tetragonal Cs$_{4}$RbCuO$_{2}$S (P4/mmm)
functional: DFT (PBEsol)
compression modulus: 23 GPa

rhombohedral ZnGeSe$_{3}$ (R$\bar{3}$)
functional: DFT (PBEsol)
compression modulus: 36 GPa

LaMgPtGe2 (I-4m2)
functional: PET-OMat-S (machine-learned potential)
compression modulus: 90 GPa

cubic MgZnAl (F$\bar{4}$3m)
functional: hybrid DFT (HSE06)
compression modulus: 56 GPa

hexagonal MgTi$_{4}$AlC$_{2}$ (P$\bar{6}$m2)
functional: DFT (PBEsol)
compression modulus: 120 GPa

tetragonal Ti$_{4}$Ir (I4/m)
functional: DFT (PBEsol)
compression modulus: 152 GPa

rhombohedral NbInO$_{2}$ (R$\bar{3}$m)
functional: DFT (PBEsol)
compression modulus: 77 GPa

tetragonal Y$_{2}$PdAg (P4/mmm)
functional: PET-OMAD-S (machine-learned potential)
compression modulus: 80 GPa

monoclinic LaTaO$_{4}$ (P2/c)
functional: DFT (PBEsol)
compression modulus: 148 GPa

rhombohedral Ge$_{2}$Bi$_{2}$S$_{5}$ (R3m)
functional: rVV10
compression modulus: 36 GPa

cubic antiperovskite Sr$_{3}$NBi
functional: DFT (PBEsol)
compression modulus: 48 GPa

orthorhombic Zr$_{3}$Co$_{6}$AlIn$_{2}$ (Immm)
functional: PET-OMat-S (machine-learned potential)
compression modulus: 143 GPa

monoclinic CaSnAs$_{2}$O$_{8}$ (C2/m)
functional: MACE-MPA-0 (machine-learned potential)
compression modulus: 59 GPa

triclinic RbGaBrCl$_{2}$ (P1)
functional: PET-OMat-S (machine-learned potential)
compression modulus: 5 GPa

rhombohedral Ti$_{3}$Nb$_{3}$Ir$_{2}$ (R32)
functional: MACE-MPA-0 (machine-learned potential)
compression modulus: 184 GPa

RuScSr2O6 (Fm-3m, No. 225)
functional: MACE-MPA-0 (machine-learned potential)
remark: not the ground state
compression modulus: 150 GPa

monoclinic Rb$_{2}$KInI$_{3}$Br (Pm)
functional: DFT (PBEsol)
compression modulus: 13 GPa

orthorhombic Rb$_{3}$AgF$_{4}$ (Immm)
functional: PET-MAD-S 1.6 (machine-learned potential)
compression modulus: 31 GPa

TaZnNi (P63/mmc)
functional: hybrid DFT (HSE06)
compression modulus: 192 GPa

monoclinic SrInGe (C2/m)
functional: DFT (PBEsol)
compression modulus: 44 GPa

monoclinic In$_{2}$AlGaO$_{6}$ (Cm)
functional: HSE06+D3(BJ)
compression modulus: 80 GPa

tetragonal Y$_{2}$ZrN$_{3}$ (I4/mmm)
functional: DFT (r2SCAN)
compression modulus: 194 GPa

Ga5PAs4 (I-4)
functional: PET-OMAD-S (machine-learned potential)
compression modulus: 66 GPa

orthorhombic Zr$_{3}$Ti$_{3}$MnCo$_{2}$Pd$_{3}$ (Cmm2)
functional: DFT (PBEsol)
remark: doubtful: it relaxed to a cell whose proportions differ from the given one's by over 8%
compression modulus: 168 GPa

tetragonal InGa$_{2}$AlSb$_{4}$ (P$\bar{4}$2m)
functional: optB88-vdW
compression modulus: 42 GPa

tetragonal SrMgPt$_{2}$Al (I$\bar{4}$m2)
functional: hybrid DFT (HSE06)
compression modulus: 86 GPa

BaGeSb (P-6m2)
functional: DFT (PBEsol)
compression modulus: 39 GPa

cubic Zr$_{2}$MoPt (Fm$\bar{3}$m)
functional: DFT (PBEsol)
compression modulus: 182 GPa

tetragonal Ir$_{4}$Ni$_{2}$AlIn$_{5}$ (I4/mmm)
functional: DFT (PBEsol)
compression modulus: 180 GPa

K2RbOCl (P4/mbm, No. 127)
functional: SevenNet-l3i5 (machine-learned potential)
compression modulus: 17 GPa

cubic VNi$_{5}$ (F$\bar{4}$3m)
functional: hybrid DFT (HSE06)
compression modulus: 225 GPa

trigonal InAl$_{2}$PSb$_{2}$ (P3m1)
functional: PET-MAD-S 1.6 (machine-learned potential)
compression modulus: 55 GPa